When F2 Te1 V1 (P2/c) is calculated with r²SCAN+U+rVV10, the main component Vzz of the EFG tensor at F is -4.47 ×10²¹ V/m² and the F-site field-gradient asymmetry parameter is 0.42.
When Ba10 Cu5 O17 (P-1) is calculated with r2SCAN, the log-log slope of magnetic moment versus volume is -3.55 and the bulk modulus is 83.3 GPa.